{"formula": "YPd2Ge2", "sg": "I4/mmm", "case": "+0.5% uniaxial strain along [100]", "xc": "PET-OMat-S (machine-learned potential)", "energy relative to the unstrained cell [meV/atom]": 0.118, "uniaxial stress, positive in tension [GPa]": 0.420}